Formula; Symmetry; Theory; Result
Hf₂MnRu; Fm3̄m; r2SCAN meta-GGA; "Fermi-level DOS projected onto Hf 5d orbitals (per eV per Hf atom) 0.37; Fermi-level DOS projected onto Mn 3d orbitals (per eV per Mn atom) 0.77; Fermi-level DOS projected onto Ru 4d orbitals (per eV per Ru atom) 0.26"
NbVS₅; P2₁/m; r2SCAN+rVV10; "Fermi-level DOS projected onto Nb 4d orbitals (per eV per Nb atom) 0.40; Fermi-level DOS projected onto V 3d orbitals (per eV per V atom) 1.00; Fermi-level DOS projected onto S 3p orbitals (per eV per S atom) 0.088"
BaPt3Al2; P6/mmm; r2SCAN meta-GGA; "Fermi-level DOS projected onto Ba 5d orbitals (per eV per Ba atom) 0.57; Fermi-level DOS projected onto Pt 5d orbitals (per eV per Pt atom) 0.16; Fermi-level DOS projected onto Al 3p orbitals (per eV per Al atom) 0.26"
MoRh₆Pd; P4/mmm; r2SCAN meta-GGA; "Fermi-level DOS projected onto Mo 4d orbitals (per eV per Mo atom) 0.66; Fermi-level DOS projected onto Rh 4d orbitals (per eV per Rh atom) 0.90; Fermi-level DOS projected onto Pd 4d orbitals (per eV per Pd atom) 0.78"
InGa2Sn2; P4/mbm; r2SCAN meta-GGA; "Fermi-level DOS projected onto In 5s orbitals (per eV per In atom) 0.12; Fermi-level DOS projected onto In 5p orbitals (per eV per In atom) 0.43; Fermi-level DOS projected onto Ga 4s orbitals (per eV per Ga atom) 0.14; Fermi-level DOS projected onto Ga 4p orbitals (per eV per Ga atom) 0.29; Fermi-level DOS projected onto Sn 5s orbitals (per eV per Sn atom) 0.095; Fermi-level DOS projected onto Sn 5p orbitals (per eV per Sn atom) 0.38"
LiNi₄Cd; F4̄3m; r2SCAN meta-GGA; "Fermi-level DOS projected onto Ni 3d orbitals (per eV per Ni atom) 0.76; Fermi-level DOS projected onto Cd 4d orbitals (per eV per Cd atom) 0.007"
VRhPt; Cmcm; r2SCAN meta-GGA; "Fermi-level DOS projected onto V 3d orbitals (per eV per V atom) 1.07; Fermi-level DOS projected onto Rh 4d orbitals (per eV per Rh atom) 0.71; Fermi-level DOS projected onto Pt 5d orbitals (per eV per Pt atom) 0.29"
Ta3InC2; P63/mmc; r2SCAN meta-GGA; "Fermi-level DOS projected onto Ta 5d orbitals (per eV per Ta atom) 0.17; Fermi-level DOS projected onto In 5s orbitals (per eV per In atom) 0.004; Fermi-level DOS projected onto In 5p orbitals (per eV per In atom) 0.028; Fermi-level DOS projected onto C 2p orbitals (per eV per C atom) 0.033"
La₃RhIr₂Sn₃; P6̄2m; r2SCAN meta-GGA; "Fermi-level DOS projected onto La 5d orbitals (per eV per La atom) 0.77; Fermi-level DOS projected onto La 4f orbitals (per eV per La atom) 0.11; Fermi-level DOS projected onto Rh 4d orbitals (per eV per Rh atom) 0.56; Fermi-level DOS projected onto Ir 5d orbitals (per eV per Ir atom) 0.57; Fermi-level DOS projected onto Sn 5s orbitals (per eV per Sn atom) 0.027; Fermi-level DOS projected onto Sn 5p orbitals (per eV per Sn atom) 0.64"
ScGa₂Si; P4/mmm; r2SCAN meta-GGA; "Fermi-level DOS projected onto Sc 3d orbitals (per eV per Sc atom) 0.40; Fermi-level DOS projected onto Ga 4s orbitals (per eV per Ga atom) 0.073; Fermi-level DOS projected onto Ga 4p orbitals (per eV per Ga atom) 0.22; Fermi-level DOS projected onto Si 3p orbitals (per eV per Si atom) 0.22"
MgNi₄B; P6/mmm; r2SCAN meta-GGA; "Fermi-level DOS projected onto Ni 3d orbitals (per eV per Ni atom) 0.72; Fermi-level DOS projected onto B 2p orbitals (per eV per B atom) 0.18"
CePt₂Sn; P6₃/mmc; r2SCAN meta-GGA; "Fermi-level DOS projected onto Ce 5d orbitals (per eV per Ce atom) 0.56; Fermi-level DOS projected onto Ce 4f orbitals (per eV per Ce atom) 2.50; Fermi-level DOS projected onto Pt 5d orbitals (per eV per Pt atom) 0.21; Fermi-level DOS projected onto Sn 5s orbitals (per eV per Sn atom) 0.030; Fermi-level DOS projected onto Sn 5p orbitals (per eV per Sn atom) 0.52"
TaNb3In2C2; P3m1; r2SCAN meta-GGA; "Fermi-level DOS projected onto Ta 5d orbitals (per eV per Ta atom) 0.65; Fermi-level DOS projected onto Nb 4d orbitals (per eV per Nb atom) 0.72; Fermi-level DOS projected onto In 5s orbitals (per eV per In atom) 0.004; Fermi-level DOS projected onto In 5p orbitals (per eV per In atom) 0.14; Fermi-level DOS projected onto C 2p orbitals (per eV per C atom) 0.065"
BaPd₂Bi₂; I4/mmm; r2SCAN+rVV10; "Fermi-level DOS projected onto Ba 5d orbitals (per eV per Ba atom) 0.39; Fermi-level DOS projected onto Pd 4d orbitals (per eV per Pd atom) 0.26; Fermi-level DOS projected onto Bi 6s orbitals (per eV per Bi atom) 0.035; Fermi-level DOS projected onto Bi 6p orbitals (per eV per Bi atom) 0.41"
V₁₂Ga₃Al; Pmmm; r2SCAN meta-GGA; "Fermi-level DOS projected onto V 3d orbitals (per eV per V atom) 0.81; Fermi-level DOS projected onto Ga 4s orbitals (per eV per Ga atom) 0.015; Fermi-level DOS projected onto Ga 4p orbitals (per eV per Ga atom) 0.20; Fermi-level DOS projected onto Al 3p orbitals (per eV per Al atom) 0.19"
Pa₅Zr; C2/m; r2SCAN meta-GGA; "Fermi-level DOS projected onto Pa 6d orbitals (per eV per Pa atom) 0.53; Fermi-level DOS projected onto Pa 5f orbitals (per eV per Pa atom) 1.28; Fermi-level DOS projected onto Zr 4d orbitals (per eV per Zr atom) 0.81"
La₄Ni₂In₃; P2/m; r2SCAN meta-GGA; "Fermi-level DOS projected onto La 5d orbitals (per eV per La atom) 0.91; Fermi-level DOS projected onto La 4f orbitals (per eV per La atom) 0.11; Fermi-level DOS projected onto Ni 3d orbitals (per eV per Ni atom) 0.23; Fermi-level DOS projected onto In 5s orbitals (per eV per In atom) 0.035; Fermi-level DOS projected onto In 5p orbitals (per eV per In atom) 0.51"
TaRu₃P₂; Pmc2₁; r2SCAN meta-GGA; "Fermi-level DOS projected onto Ta 5d orbitals (per eV per Ta atom) 0.81; Fermi-level DOS projected onto Ru 4d orbitals (per eV per Ru atom) 0.66; Fermi-level DOS projected onto P 3p orbitals (per eV per P atom) 0.13"
La2Pd2Al; C2/c; r2SCAN meta-GGA; "Fermi-level DOS projected onto La 5d orbitals (per eV per La atom) 0.82; Fermi-level DOS projected onto La 4f orbitals (per eV per La atom) 0.098; Fermi-level DOS projected onto Pd 4d orbitals (per eV per Pd atom) 0.17; Fermi-level DOS projected onto Al 3p orbitals (per eV per Al atom) 0.63"
HfIr₆Si₄; P6̄m2; r2SCAN meta-GGA; "Fermi-level DOS projected onto Hf 5d orbitals (per eV per Hf atom) 0.40; Fermi-level DOS projected onto Ir 5d orbitals (per eV per Ir atom) 0.56; Fermi-level DOS projected onto Si 3p orbitals (per eV per Si atom) 0.12"
Cr₃PdB₃; Cmcm; r2SCAN meta-GGA; "Fermi-level DOS projected onto Cr 3d orbitals (per eV per Cr atom) 0.58; Fermi-level DOS projected onto Pd 4d orbitals (per eV per Pd atom) 0.12; Fermi-level DOS projected onto B 2p orbitals (per eV per B atom) 0.14"
FrHgAs; P63/mmc; r2SCAN+rVV10; "Fermi-level DOS projected onto Hg 5d orbitals (per eV per Hg atom) 0.009; Fermi-level DOS projected onto As 4s orbitals (per eV per As atom) 0.00; Fermi-level DOS projected onto As 4p orbitals (per eV per As atom) 0.085"
Ti₅NbRh₂; I4/mmm; r2SCAN meta-GGA; "Fermi-level DOS projected onto Ti 3d orbitals (per eV per Ti atom) 0.72; Fermi-level DOS projected onto Nb 4d orbitals (per eV per Nb atom) 0.98; Fermi-level DOS projected onto Rh 4d orbitals (per eV per Rh atom) 0.23"
Mg₆Pt₂In; Immm; r2SCAN meta-GGA; "Fermi-level DOS projected onto Pt 5d orbitals (per eV per Pt atom) 0.17; Fermi-level DOS projected onto In 5s orbitals (per eV per In atom) 0.067; Fermi-level DOS projected onto In 5p orbitals (per eV per In atom) 0.66"